DFT results

r2SCAN+rVV10 run on cerium iodosulfide (CeSI) (space group Pbca), at 600 K finished: frequency below which phonons contribute 50% of κL = 38 cm⁻¹, frequency below which phonons contribute 90% of κL = 204 cm⁻¹
r2SCAN run on CuWO4 (space group P-1), at 600 K finished: frequency below which phonons contribute 50% of κL = 51 cm⁻¹, frequency below which phonons contribute 90% of κL = 244 cm⁻¹
r2SCAN run on Be2GeLa2O7 (space group P-421m), at 600 K finished: frequency below which phonons contribute 50% of κL = 56 cm⁻¹, frequency below which phonons contribute 90% of κL = 167 cm⁻¹
r2SCAN run on AgAuGa2O4 (space group P-6m2), at 300 K finished: frequency below which phonons contribute 50% of κL = 79 cm⁻¹, frequency below which phonons contribute 90% of κL = 216 cm⁻¹
r2SCAN run on Ag4MnGe2S7 (space group Cc), at 300 K finished: frequency below which phonons contribute 50% of κL = 20 cm⁻¹, frequency below which phonons contribute 90% of κL = 102 cm⁻¹
r2SCAN+rVV10 run on dilead trioxide (Pb2O3) (space group R-3), at 600 K finished: frequency below which phonons contribute 50% of κL = 34 cm⁻¹, frequency below which phonons contribute 90% of κL = 125 cm⁻¹
r2SCAN+rVV10 run on CsBeCrSe3 (space group Cmcm), at 600 K finished: frequency below which phonons contribute 50% of κL = 60 cm⁻¹, frequency below which phonons contribute 90% of κL = 150 cm⁻¹
r2SCAN run on NaAl(AsO4)F (space group C2/c), at 600 K finished: frequency below which phonons contribute 50% of κL = 81 cm⁻¹, frequency below which phonons contribute 90% of κL = 410 cm⁻¹
r2SCAN+rVV10 run on GaInTe4Zn (space group I-4), at 300 K finished: frequency below which phonons contribute 50% of κL = 31 cm⁻¹, frequency below which phonons contribute 90% of κL = 62 cm⁻¹
r2SCAN run on HfO8Zr3 (space group P-1), at 600 K finished: frequency below which phonons contribute 50% of κL = 79 cm⁻¹, frequency below which phonons contribute 90% of κL = 386 cm⁻¹
r2SCAN+rVV10 run on BaMgS3Sr (space group Pnma), at 600 K finished: frequency below which phonons contribute 50% of κL = 41 cm⁻¹, frequency below which phonons contribute 90% of κL = 157 cm⁻¹
r2SCAN run on LuO6Y3 (space group C2), at 600 K finished: frequency below which phonons contribute 50% of κL = 54 cm⁻¹, frequency below which phonons contribute 90% of κL = 97 cm⁻¹